1. shorted capacitor of polar (Pca21) Hf0.5Zr0.5O2 (001) on W(110) and under Mo(110), 8 cation planes thick, ordered alloy, bcc W and bcc Mo strained to fit the film, abrupt single-domain model, polarization counted from cubic fluorite, polarized toward the top interface, at the interface that the polarization points away from: r2SCAN+rVV10 (remark: not checked against measurements) areal density of contacts from the film's Zr to the electrode's W 13.9 per nm², shortest length of contacts from the film's Zr to the electrode's W 2.93 Å, mean length of contacts from the film's Zr to the electrode's W 3.41 Å
2. (111)-oriented polar orthorhombic Hf$_{0.5}$Zr$_{0.5}$O$_{2}$ (space group Pca2_1) between short-circuited nitrogen-terminated WN(0001) electrodes, 6 cation planes thick, ordered alloy, NiAs-type WN strained to fit the film, abrupt single-domain model, polarization counted from cubic fluorite, at the interface that the polarization points away from: r2SCAN+rVV10 (remark: not checked against measurements; an electrode reconstructed) areal density of contacts from the film's Zr to the electrode's W 2.2 per nm², shortest length of contacts from the film's Zr to the electrode's W 3.92 Å, mean length of contacts from the film's Zr to the electrode's W 3.92 Å